Computed values

When the gas-phase ion-pair formation e⁻ + HfMe(NMe2) → HfMe⁻ + NMe2⁺ (rearranged) + e⁻ is calculated with ωB97M-V//ωB97X-D3(BJ) (remark: not checked against measurements; the spin-orbit correction may lower a closed shell slightly too much), the thermochemical threshold energy at 0 K is 9.70 eV.
When the gas-phase ion-pair formation e⁻ + MoCpF2 → MoCpF⁺ + F⁻ + e⁻ is calculated with CCSD(T)//ωB97X-D3(BJ) (remark: not checked against measurements; a ground state's spin is unsure), the thermochemical threshold energy at 0 K is 8.10 eV.
We ran PBE0-D3(BJ)//ωB97X-D3(BJ) on the gas-phase dissociative electron attachment e⁻ + Y(NMe2)2(OH) → Y(NMe2)(OH)⁻ + NMe2 (remark: not checked against measurements) and found that its thermochemical threshold energy at 0 K is 2.68 eV.
When the gas-phase ion-pair formation e⁻ + SbCl2(NEtMe) → SbCl2⁻ + NEtMe⁺ (rearranged) + e⁻ is calculated with B2GP-PLYP-D3(BJ)//ωB97X-D3(BJ) (remark: not checked against measurements; a ground state's spin is unsure), the thermochemical threshold energy at 0 K is 5.78 eV.